- amorphous mixed oxide of indium, gallium and zinc in the atomic proportions 4:1:1, O atom (neighbours Ga at 1.83 Å (which has 4 O), Zn at 2.02 Å (4 O), In at 2.09 Å (5 O); 2.58 Å from the defect) at an O vacancy (charge +2; the missing O was bonded to 2 In, 1 Ga and 1 Zn; nearest metals Zn at 2.2 Å, Ga at 2.3 Å, In at 2.5 Å, In at 2.5 Å and Ga at 3.2 Å): r²SCAN with half a core hole (remark: such values missed their lab check; a learned potential made the glass; includes a lasting rearrangement of the glass) change in oxygen K-edge X-ray absorption onset energy from that of the same atom without the defect -0.27 eV, ΔE_centroid (O K-edge XAS, relative to the same atom without the defect) -0.13 eV
- amorphous InGaZnO4 with a low mass density of 5.53 g cm⁻³, O atom (neighbours Ga at 1.78 Å (which has 4 O), In at 1.98 Å (4 O); 3.89 Å from the defect) at an O vacancy (charge +2; the missing O was bonded to 3 In and 1 Zn; nearest metals In at 2.2 Å, In at 2.4 Å, In at 2.8 Å, In at 3.3 Å and Zn at 3.5 Å): r²SCAN with a full core hole (remark: such values missed their lab check; a learned potential made the glass; includes a lasting rearrangement of the glass) change in oxygen K-edge X-ray absorption onset energy from that of the same atom without the defect -1.40 eV, ΔE_centroid (O K-edge XAS, relative to the same atom without the defect) 0.02 eV